Calculated properties

Formula  Case  Theory  Remark  q_Bader(Ga) [e]  Summed ligand Bader charge [e]  Outward relaxation of the Ga atom [Å]  d_min(Ga–surface) [Å]  Number of bonds still linking the Ga atom to the surface
fivefold site of GaF₃(011̄2)  top Ga atom (originally bonded to 5 F) carrying 2 CO, 2.01 nm² cell  r2SCAN+rVV10  a state may be metastable  2.12  0.17  2.38  1.88  3